Calculated properties

crystal, system, method, remark, result
(101) face of α-cristobalite SiO2 carrying 4.9 NH2 per nm², "etch step (*O)3Si(NH2) + H2O(g) → (*O)2Si(NH2)(OH) + *OH (H2O breaking the Si-O back bond), 1.63 nm² cell", rev-vdW-DF2//r²SCAN+rVV10, "not checked against measurements; the surface is metastable, as it has a lower form", ΔE_ads prior to reaction (< 0 when bound) -0.48 eV; reaction energy ΔE_r (product relative to isolated reactants) -0.08 eV
(2×1)-reconstructed Ge(100) surface with each dimer atom capped by a single H, "etch step (*Ge)2GeI2 + HI(g) → (*Ge)GeI3 + *GeH (HI breaking the Ge-Ge back bond; once the site has reacted with 1 HI), 1.28 nm² cell", HSE06-D3(BJ)//r²SCAN+rVV10, not checked against measurements, ΔE_ads prior to reaction (< 0 when bound) -0.37 eV; reaction energy ΔE_r (product relative to isolated reactants) -0.46 eV
"Si(100)-(2×1), with one H on each dimer atom", "etch step (*O)(*Si)(*SiH)SiH + HCl(g) → (*O)(*SiH)SiHCl + *SiH (HCl breaking the Si-Si back bond; O inserted in one of its back bonds), 1.18 nm² cell", RPBE//r²SCAN+rVV10, not checked against measurements, ΔE_ads prior to reaction (< 0 when bound) 0.03 eV